A (001) slab of scheelite GeHfO4 was studied in band alignment in G0W0 (on r2SCAN's bands), where its ionisation energy by G0W0 equals 9.38 eV and its electron affinity by G0W0 at the most stable face equals 2.47 eV.

The (0001) surface of GaPHCl (P-3m1) was studied in band alignment in G0W0 (on r2SCAN's bands), where its ionisation energy by G0W0 equals 8.98 eV and its electron affinity by G0W0 at the most stable face equals 5.33 eV.

A (100) slab of CdHgInO14Ta3Tl2 (C2/m, monoclinic) was studied in band alignment in G0W0 (on r2SCAN's bands) (remark: about 0.5 eV more on a face of like energy; the crystal distorts in a learned potential), where its ionisation energy by G0W0 equals 8.27 eV and its electron affinity by G0W0 at the most stable face equals 6.42 eV.

A (001) slab of Ta4V2Re4O29 (tantalum vanadium rhenium oxide) (C2, monoclinic) was studied in band alignment in G0W0 (on r2SCAN's bands), where its ionisation energy by G0W0 equals 10.11 eV and its electron affinity by G0W0 at the most stable face equals 7.06 eV.

The (001) surface of LiAlP2S6 (C2) was studied in band alignment in G0W0 (on r2SCAN's bands), where its ionisation energy by G0W0 equals 7.74 eV and its electron affinity by G0W0 at the most stable face equals 3.43 eV.

Within band alignment in G0W0 (on r2SCAN's bands), a (100) slab of NaPrTe2 (sodium praseodymium telluride) (Fd-3m, cubic) (remark: 4f levels left out) is found to have an ionisation energy by G0W0 of 5.85 eV and an electron affinity by G0W0 at the most stable face of 3.58 eV.

A (-211) slab of ordered Na0.875Li0.125PtAsS2 (P1, triclinic) (against: InP) was studied in band alignment in G0W0 (on r2SCAN's bands) (remark: a learned potential puts a cut that couldn't be used 0.12 J/m² lower), where its ionisation energy by G0W0 equals 6.72 eV, its electron affinity by G0W0 equals 4.10 eV, its barrier for electrons from InP by G0W0 at the most stable face equals 0.44 eV, its barrier for holes from InP by G0W0 at the most stable face equals 0.73 eV and its limiting barrier from InP by G0W0 equals 0.44 eV.

Within band alignment in G0W0 (on r2SCAN's bands), a (01-2) slab of ordered NaIn0.5Ga0.5Ge2N4 (P1, triclinic) (remark: from the mean of two faces 0.8 eV apart; a learned potential puts a cut that couldn't be used 0.22 J/m² lower) is found to have an ionisation energy by G0W0 of 6.80 eV, an electron affinity by G0W0 of 3.67 eV, a margin for making hydrogen at pH 7 by G0W0 of 0.35 eV, a margin for making oxygen at pH 7 by G0W0 of 1.54 eV and a limiting margin for splitting neutral water by G0W0 at the most stable face of 0.35 eV.